Simulation summary

MnGeF₆ (P1̄) by r2SCAN (remark: doubtful) => hole effective mass (harmonic mean over directions) 4.740 m_e
Mo₃WO₁₂ (P1) by HSE06 (remark: doubtful) => hole effective mass (harmonic mean over directions) 1.586 m_e
Ga₂Sb₂Te₅Se (Cm) by LDA => hole effective mass (harmonic mean over directions) 0.492 m_e
Hf₂ZrPbO₈ (I4̄) by AK13 (remark: doubtful) => hole effective mass (harmonic mean over directions) 3.509 m_e
CdZnSnSe₄ (I4̄) by r2SCAN+D3(BJ) => hole effective mass (harmonic mean over directions) 0.311 m_e
BaBi2S4 (R-3m) by LDA => hole effective mass (harmonic mean over directions) 0.382 m_e
HgPb2Br4 (C2/m) by rev-vdW-DF2 => hole effective mass (harmonic mean over directions) 0.426 m_e, Voigt–Reuss–Hill shear modulus 3.92 GPa, E_VRH 10.28 GPa, νH 0.310, isotropic aggregate VP 1.583 km/s
Zn₂Cd₃SeS₄ (Cm) by PBEsol => hole effective mass (harmonic mean over directions) 0.284 m_e, Voigt–Reuss–Hill shear modulus 22.19 GPa, E_VRH 59.77 GPa, νH 0.346, isotropic aggregate VP 4.402 km/s